Computed values

Task: estimate the MACE-MPA-0 (machine-learned potential) result for Y2Zr2Se3S3 [Pm].
Answer: polycrystalline shear modulus in the Voigt-Reuss-Hill approximation 25.90 GPa, Hill Young's modulus E_H 58.68 GPa, Poisson's ratio (Hill) 0.133, aggregate compressional wave velocity V_P 3.705 km s⁻¹, aggregate shear-wave velocity V_S 2.410 km s⁻¹ and elastic-constant Debye temperature T_D 266.2 K